Simulation summary

hexagonal GaN, boron dopant on a gallium site next to a cadmium dopant on a gallium site, charge 0, spin 1/2, about C1 symmetry, nucleus: Cd with 4 N at 2.14 to 2.35 Å, part of the defect, 2.35 Å from the atom with the most spin; HSE06 hybrid DFT (remark: the isotropic part lacks core polarization); ¹¹¹Cd isotropic hyperfine coupling constant 361 MHz; ¹¹¹Cd dipolar hyperfine constant A_dip (A∥ = A_iso + 2A_dip) -40.2 MHz
zinc-blende GaP (F-43m), cadmium dopant on a gallium site next to a hydrogen interstitial defect, charge -1, spin 1/2, about C3v symmetry, nucleus: Cd with 4 P at 2.50 to 2.68 Å, part of the defect, 4.18 Å from the atom with the most spin; DD-PBE0 on HSE06 geometries (remark: this charge is never the stable one; the isotropic part lacks core polarization); ¹¹¹Cd isotropic hyperfine coupling constant -1172 MHz; ¹¹¹Cd dipolar hyperfine constant A_dip (A∥ = A_iso + 2A_dip) -54.1 MHz